Computed values

[HSE06-D3(BJ)//r2SCAN+rVV10] clean GaAs(001)-c(4×4)β, strained by +3.0% in its plane, neutral Zn atom on Ga's site, periodic surface cell, 1.35 nm² (remark: r2SCAN+rVV10 missed its lab check; a carrier lies partly on the slab's underside; its electronic state is in doubt; may include the trapping of the dopant's carrier): segregation energy from the ninth atomic layer to the third atomic layer (negative if favourable) = -0.55 eV, segregation energy from the ninth atomic layer to the fifth atomic layer (negative if favourable) = -0.15 eV, segregation energy from the ninth atomic layer to the seventh atomic layer (negative if favourable) = -0.05 eV